Experiment gives CdTe (F-43m) a density of 5.9 g/cm³ (298 K).
Task: estimate the PBEsol result for B1 cadmium telluride.
Answer: mass density 7.381 g/cc, avg. NN distance r_NN 3.000 Å, lattice parameter a 6.000 Å and average Cd-site bond length (6 nearest neighbors) 3.000 Å

Task: estimate the PBEsol result for B2 TaMo.
Answer: mass density 14.07 g/cc, avg. NN distance r_NN 2.769 Å, lattice parameter a 3.197 Å and average Ta-site bond length (8 nearest neighbors) 2.769 Å

In the lab, unstrained CeO2 (cubic, Fm-3m) shows a density of 7.13 g/cm³ (polycrystal, 294 K).
Task: estimate the r2SCAN result for ceria (cerium dioxide) (Fm-3m) (+1.5% biaxial strain parallel to (001)).
Answer: mass density 6.971 g/cc, avg. NN distance r_NN 2.370 Å, shortest O–neighbor distance in the first coordination shell 2.370 Å, d_max from O to its first coordination shell 2.370 Å and strain perpendicular to the (001) plane -0.847 %

Q: What does PBEsol give for Ga2AlN3 (P-3m1)?
A: The mass density is 6.378 g/cc, the avg. NN distance r_NN is 2.073 Å, the lattice parameter a is 2.946 Å, the unit-cell parameter c is 7.220 Å and the average Ga-site bond length (6 nearest neighbors) is 2.101 Å.